Calculated properties

Task: estimate the MS-B86bl result for arsenic on the tellurium site in magnesium telluride (R-3m, no. 166) (1 out of 14).
Answer: net spin magnetic moment per cell 0.998 Bohr magnetons and largest on-site spin moment 0.272 Bohr magnetons